Calculated properties

- 4H-silicon carbide, Mg substituting for Si (Mg_Si), ground-state structure at each charge state q: HSE06 hybrid DFT (remark: not checked against measurements) ΔE^f (q = -2, EF = Ev, hydrostatic, ΔV/V0 = -1.5%) 176 meV, ΔE^f (q = -2, EF = Ev, hydrostatic, ΔV/V0 = +1.5%) -176 meV, formation enthalpy change of the defect in charge state -2 with -2% equibiaxial strain in the (001) plane, Fermi energy at the valence-band edge 283 meV, formation enthalpy change of the defect in charge state -2 with +2% equibiaxial strain in the (001) plane, Fermi energy at the valence-band edge -652 meV, E_form(ε = -1%) − E_form(ε = 0), uniaxial σ ∥ [100], q = -2, EF = EV, lowest-energy orientation -48 meV, E_form(ε = +1%) − E_form(ε = 0), uniaxial σ ∥ [100], q = -2, EF = EV, lowest-energy orientation -166 meV
- PdTl2 (I4/mcm), r2SCAN structure: LAK + Boltzmann transport with a constant relaxation time (remark: the same calculation in r2SCAN missed its lab check on Hall coefficients for a constant mean free path; the mean Hall coefficient's sign depends on the scattering that is assumed) ordinary Hall coefficient for B ∥ a and ωcτ ≪ 1 at 295 K (RH < 0 for electrons) 0.246 ×10⁻¹⁰ m³/C, low-field ordinary Hall coefficient RH at 295 K for B ∥ c -0.921 ×10⁻¹⁰ m³/C, orientationally averaged weak-field ordinary Hall coefficient at 295 K -0.143 ×10⁻¹⁰ m³/C